DFT results

the oxygen vacancy with an added sulfur atom near the interface of monoclinic HfO2(001) deposited on amorphous SiO2 (0.2 Å into the monoclinic HfO2 from interface 1) was studied in r²SCAN (remark: one site in one model; the defect moves or rebonds away from this site; not checked against measurements), where its binding energy (positive if bound) relative to a free S atom (Fermi level at mid-gap of monoclinic HfO2) equals 2.99 eV.
An In atom (with a share of the trapped electrons; neighbours O at 2.14, 2.15, 2.24, 2.37 and 2.50 Å; nearest metal In at 2.77 Å; 2.98 Å from the defect) at interstitial H (charge -1; as a hydroxyl; nearest metals Ga at 2.4 Å, In at 2.7 Å, In at 2.8 Å, Ga at 2.8 Å and In at 3.0 Å) in a-InGaO (In:Ga = 2:1) was studied in r²SCAN (remark: not checked against measurements; a learned potential made the glass; it may ionize in a larger cell; metals trap two of the electrons, and in HSE06 such forms are almost never as stable as charge +1; without the cell's charged background, about 0.2 eV higher per unit of positive charge; with the core hole its sign may differ), where its initial-state In 1s core-level shift (CLS) from the mean In binding energy in the defect-free film equals 0.08 eV and its In 1s binding energy shift without final-state effects, relative to the same atom in the absence of the defect equals -0.14 eV.
A surface Al atom (bonded to 6 Al, and to F of the adsorbate; 0.3 Å above the adsorbate-free surface's top heavy atom) beside reacted MoF6 (split into F4Mo (on Al) and 2 × F (on Al)) on pristine aluminum (111) substrate (coverage 0.91 per nm²) was studied in r2SCAN ΔSCF on r2SCAN+rVV10 geometries (remark: its lab check passed, but had no case like this; other products may be lower), where its binding energy of the Al 2p3/2 photoemission line (zero at the Fermi level, calibrated using one measured line) equals 72.87 eV, its Al 2p3/2 core-level shift with respect to the substrate line equals 0.22 eV, its ΔBE_initial(Al 2p3/2) vs. substrate peak equals -0.07 eV and its final-state component of the Al 2p3/2 CLS (referenced to the substrate line) equals 0.29 eV.
One H2O molecule in glassy Y2Si2O7 (at one cell's bottleneck, in a ring of 3 Y, 3 Si and 6 O atoms, centred 1.67 Å from the nearest atom of the undisturbed glass, closest contact H to O 1.72 Å) was studied in rev-vdW-DF2 on r2SCAN+rVV10 geometries (remark: not checked against measurements; a learned potential made the glass; for the intact gas, which may also react with the glass; a lower path may be missing), where its permeation barrier (highest point on the lowest-barrier path through the glass, relative to the free gas) equals 1.45 eV and its energy barrier for diffusion along the easiest path through the glass (highest point minus lowest-energy site) equals 2.97 eV.
Vacancy-mediated migration of Ni in NNb [P-6m2, No. 187] (on Nb's site, paired with a vacancy of Nb) was studied in r²SCAN (remark: not checked against measurements; activation energies built on it missed their lab check), where its barrier to migration parallel to the (001) plane equals 2.30 eV, its upper bound on the 3D migration barrier equals 3.49 eV and its highest saddle-point energy for solute jumps, relative to the most stable solute–vacancy pair equals 1.26 eV.
Within rev-vdW-DF2, the band of the bend of CH bonded to two C, Pt and Ru (the 7th highest in wavenumber of 8 such; 2 modes per cell) at the reacting site after the step Pt(MeCp)Me3 → C9H15Pt* + H* (Pt(MeCp)Me3 dissociates at a C-H bond of the ring's methyl) on bare Ru(0001) (1.0 nm² cell) (remark: not checked against measurements; the product may have lower forms) is found to have a surface-normal component of the infrared intensity per cell of 2.0 km/mol.
Within r²SCAN, one oxygen atom introduced into the amorphous Ni60Nb40 structure (mean over cells, at the most stable site) (remark: a most stable site has a host atom moved to another place, and a lower one may have been missed; a learned potential made the glass) is found to have a nearest-neighbour distance of O of 2.08 angstrom and an oxygen coordination number of 5.3.
The reaction Si-N + H2S → Si-SH + H-N of one molecule with one Si-N bond in amorphous SiOCN containing 11 atomic percent hydrogen (modeled as Si40O40N18C10H14) (mean over 3 typical bonds) was studied in r2SCAN+rVV10 (remark: this method missed its lab check on reaction energies; the glass is a bond-switching model; at some sites the attacked bond doesn't fully break), where its energy of reaction from the separated gas molecule and glass, negative when energetically favored equals 1.50 eV.
Within PBE0-D3(BJ)//ωB97X-D3(BJ), the gas-phase dissociative ionization e⁻ + Mg(OH)(dmap) → Mg(dmap)⁺ + OH + 2 e⁻ (dmap: 1-dimethylamino-2-propoxo) (remark: not checked against measurements) is found to have a thermochemical threshold at 0 K of 10.61 eV.
Within PBEsol + Kubo-Greenwood, random vacancies on the Hf sublattice of Hf2Si [I4/mcm, No. 140] (6.2 per 100 lattice sites, or 9% of the Hf sites, atoms at rest, averaged over directions) (remark: not fully relaxed) is found to have a ρ_0 of 150 micro-ohm cm and a concentration-normalised residual resistivity of the defects of 24 μΩ cm per % of sites.
An O atom (bonded to 3 Ga at 1.82 to 2.01 Å) in non-crystalline Ga2O3 (defect-free, quenched sample 7) was studied in r²SCAN (remark: such values missed their lab check; a learned potential made the glass), where its ¹⁷O NMR quadrupolar coupling parameter C_Q equals 6.25 MHz and its EFG asymmetry parameter η equals 0.46.
Within harmonic transition-state theory on rev-vdW-DF2, the decomposition of adsorbed RhH(CO)4 to adsorbed RhH(CO)3 and CO over the rhodium (111) surface with 7.9 preadsorbed CO per square nanometer (1.01 nm² cell) (remark: this method missed its lab check on clean surfaces' barriers; the saddle has no imaginary mode on a rigid slab; may be too fast, as any rise to the separated fragments isn't counted) is found to have a log10 of the reactive sticking probability at 300 °C, assuming no blocking by the layer of 0.0.
Within r2SCAN+rVV10, the etch step (*Si)(*SiH)2SiBr + Br(g) → (*SiH)2SiBr2 + *Si• (Br• breaking the Si-Si back bond) on Si(110) with every top Si atom bearing a single H (1.25 nm² cell) (remark: the etchant has already bound at the start; the saddle may be that of another motion) is found to have a Si-Br separation at the saddle point (bond formed in the reaction) of 2.63 angstrom, a Si-Si distance at the transition state, a bond that the reaction breaks of 2.55 angstrom and a ν_imag of the transition state (lower bound) of 86 cm-1.
Within PBEsol, the band of the W-O stretch of O bonded to three Hf and W (mixed with the symmetric Hf-O stretch of O bonded to three Hf and W; one mode per cell) at the reacting site after the step O-H* + WF6 → O-WF5* + HF on hydroxylated m-HfO2(-111) surface (OH coverage: 2.3 nm⁻² terminal, 2.3 nm⁻² bridging) (1.3 nm² cell) (remark: such values missed their lab check in r2SCAN+rVV10; other bonds also changed, which the equation doesn't show; the product may have lower forms) is found to have a harmonic vibrational wavenumber ν̃ of 604 cm-1.
A H interstitial defect in O4SiZr [I41/amd, No. 141] (net spin 0 μB at charge +1 and 1 μB at charge 0) was studied in r²SCAN (remark: one charge is never the lowest (negative U); this method missed its lab check), where its ε(+/0) − E_v equals 5.03 eV and its E_c − ε(+/0) equals 0.21 eV.
An O atom (bonded to 3 In and 1 Zn; 3.80 Å from the defect) at an O vacancy (charge 0; the missing O was bonded to 1 In and 3 Zn; nearest metals Zn at 1.9 Å, In at 2.2 Å, Zn at 2.3 Å, Zn at 2.3 Å and In at 3.3 Å) in amorphous In-Zn oxide (In:Zn = 2:1) was studied in HSE06 on r2SCAN geometries (remark: such values missed their lab check; a learned potential made the glass; includes a lasting rearrangement of the glass), where its ¹⁷O NMR quadrupolar coupling parameter C_Q equals -2.20 MHz.
Within optB88-vdW//rev-vdW-DF2, the elementary step (CH3)2NNH2* → CH3N(CH2)NH2* + H* on NH-covered Mo(110) with 10.7 preadsorbed NH per nm² (1.12 nm² cell) (remark: the same calculation in rev-vdW-DF2 missed its lab check on clean surfaces' barriers) is found to have an E_a from the adsorbed reactant of 1.10 eV and a transition-state energy relative to the gas-phase reactant of 0.37 eV.
Within HSE06 ΔSCF on r2SCAN geometries, a vacancy–Zn defect pair (V_N–Zn_Ga) in wurtzite GaN (charge 0, atom: N with 3 Ga at 1.91 to 1.94 Å and 1 Zn at 1.97 Å, 2.0 Å from the defect) (remark: such values missed their lab check) is found to have a N 1s BE shift vs. pristine crystal of -0.37 eV.
the homogeneous gas-phase protolytic reaction between SiBr3Cl and HCl producing SiBr2Cl2 and HBr was studied in ωB97M-V//ωB97X-D3(BJ) (remark: this method missed its lab check on activation energies), where its enthalpy barrier at 298 K with respect to the free reactants on the singlet potential energy surface equals 163.2 kJ mol⁻¹.
Sn substituting for Rh at the Σ3 (111)[1-10] symmetric tilt grain boundary in CsCl-type RhAl (substituting on the most open Rh site, one solute atom per 0.61 nm²) was studied in r²SCAN (remark: not checked against measurements), where its solute binding energy relative to a substitutional site in bulk RhAl, negative if bound equals -2.00 eV.
An O atom (bonded to 2 Ga and 1 Zn at 1.85 to 1.99 Å) in amorphous multicomponent oxide with In, Ga and Zn cations in a mole ratio of 1:4:1 (defect-free, quenched sample 3) was studied in r²SCAN (remark: such values missed their lab check; a learned potential made the glass), where its ¹⁷O NMR quadrupolar coupling parameter C_Q equals 5.65 MHz and its EFG asymmetry parameter η equals 0.45.
B on Be's site in wurtzite BeO [P63mc] (net spin 0 μB at charge -3 and 1 μB at charge -4, in a metastable form at charge -4) was studied in r²SCAN (remark: the same atoms are lower as another defect; an unsure charge correction; one vibration describes it poorly; such values missed their lab check), where its dimensionless Huang–Rhys coupling constant S for the defect relaxing in charge state -3 from its charge -4 geometry equals 30, its effective phonon energy at charge -3, -3/-4 configuration coordinate equals 67 meV, its dimensionless Huang–Rhys coupling constant S for the defect relaxing in charge state -4 from its charge -3 geometry equals 29, its effective phonon energy at charge -4, -3/-4 configuration coordinate equals 54 meV and its emission FWHM at 0 K for hole capture in charge state -4 equals 0.74 eV.
the reaction Hf(NH2)F3* → Hf(NH)F3* + H* on Hf/N-terminated HfN(100) was studied in rev-vdW-DF2 (remark: this method puts whole depositions too far uphill), where its energy of reaction with all species adsorbed separately equals -0.34 eV.
A primary knock-on aluminum atom in AlF3 (α-AlF3 structure, bonded to 6 F, 176-atom cell at 0 K, kicked about 3° off [11-20], 38° from pointing at a bonded neighbour, on a line that passes 0.2 Å from the Al atom 4.8 Å ahead, one trajectory after a recoil of 61.6 eV) was studied in HSE06 on r2SCAN geometries (remark: not checked against measurements), where its total formation energy of the relaxed residual defects equals 11.07 eV.
A V atom (in C9H22O4V; bonded to 4 O, and to O of the surface) of the adsorbed product of the step O-H* + VO(OiPr)3 → O-V(OH)(OiPr)3* on SiO2(101) (α-cristobalite, single SiOH: 4.9 nm⁻²) (coverage 0.61 per nm²) was studied in HSE06 ΔSCF on r2SCAN+rVV10 geometries (remark: not checked against measurements; the product may have lower forms; less sure for a transition metal in a compound), where its core-level V 2p3/2 binding-energy shift (relative to V bonded to 4 O in gaseous VO(OiPr)3) equals 1.07 eV.
Within r2SCAN-D4/SMD//B3LYP-D4 with no outer waters, the aqueous conversion of [Zr(C6H5O7)(OH)2(H2O)2]⁻ (capped octahedral, singlet, ligand bound by 1 alcohol O and 2 carboxyl O, protonated at carboxyl O) to [Zr(C6H5O7)(OH)2(H2O)]⁻ (octahedral, singlet, ligand bound by 1 alcohol OH and 2 carboxyl O, protonated at coordinated alcohol O) (balanced by liquid water; ligand, in any protonation state: citrate) (remark: not checked against measurements) is found to have a standard Gibbs free energy change at 25 °C of -5.1 kJ mol⁻¹.
An O atom (neighbours In at 2.03 Å (which has 5 O), In at 2.08 Å (3 O), In at 2.09 Å (5 O); 2.55 Å from the defect) at an O vacancy (charge 0; the missing O was bonded to 3 In; nearest metals In at 1.5 Å, In at 2.2 Å, In at 2.6 Å, In at 3.5 Å and Zn at 3.5 Å) in amorphous multicomponent oxide with In, Ga and Zn cations in a mole ratio of 5:1:6 was studied in LAK with a full core hole on r2SCAN geometries (remark: such values missed their lab check; a learned potential made the glass; includes a lasting rearrangement of the glass), where its O K-edge NEXAFS onset shift referenced to the same atom without the defect equals -0.42 eV and its ΔE_centroid (O K-edge XAS, relative to the same atom without the defect) equals 0.17 eV.
Within r²SCAN, an unsupported 0.83-nm-thick nanosheet with (100) faces, made of IrSi [Pnma, No. 62] (9 atomic layers, both faces Si-terminated and cut 1.00 Å above the next Ir layer, 300 K, current along [010]) (remark: not checked against measurements) is found to have a σ/σ_bulk in the constant relaxation time approximation with τ = τ_bulk of 0.507.
[TiCl(H2O)5]²⁺(aq) ⇌ [TiCl(OH)(H2O)4]⁺(aq) + H⁺(aq) was studied in LC-ωPBE-D3(BJ)/SMD//B3LYP-D4 with no outer waters and a literature proton hydration energy (remark: the same calculation in ωB97M-V/SMD missed its lab check; the method's mean absolute error on like measurements is 4.1 log units), where its pKa value at 25 °C equals -1.3.
Within LAK ΔSCF on r2SCAN geometries, a Zn atom (neighbours O at 2.02, 2.06, 2.08 and 2.31 Å; H at 1.65 Å; nearest metal Zn at 3.02 Å; 1.65 Å from the defect) at interstitial H (charge -1; as H on metal; nearest metals Zn at 1.7 Å, Zn at 1.8 Å, In at 2.9 Å, Zn at 3.0 Å and Zn at 3.2 Å) in a-InZnO (In:Zn = 1:2) (remark: not checked against measurements; a learned potential made the glass; usually not the lowest form at this charge; without the cell's charged background, about 0.2 eV higher per unit of positive charge) is found to have a Zn 2p XPS binding energy shift vs. the mean over Zn atoms in the defect-free film of -0.07 eV.
Hf on Al's site next to O on N's site in wurtzite AlN [P63mc] (charge -1, spin 1/2, about Cs symmetry, nucleus: Hf with 1 O at 2.08 Å and 4 N at 2.09 to 2.84 Å, part of the defect and with the most spin) was studied in r2SCAN on HSE06 geometries (remark: hardly checked against measurements for such a metal; the orbital term is left out, and may be large; the isotropic part lacks core polarization), where its isotropic hyperfine coupling constant of ¹⁷⁷Hf equals 25.2 MHz and its axial part (A∥ − A_iso)/2 of the ¹⁷⁷Hf hyperfine tensor equals -10.3 MHz.
Within r2SCAN+rVV10, Ruddlesden-Popper Sr5Ti4O13 with 1 Sr replaced by Ba per 2 formula units (stress-free, space group Amm2) (remark: not checked against measurements; its symmetry isn't settled) is found to have an effective number of nearest neighbors around Ba of 12.0, a maximum displacement of barium atoms from their ideal sites of 0.00 angstrom, a mean bond distance around Ti of 1.955 angstrom, a shortest nearest-neighbour bond length at Ti sites of 1.934 angstrom, an effective number of nearest neighbors around Ti of 6 and a maximum displacement of titanium atoms from their ideal sites of 0.09 angstrom.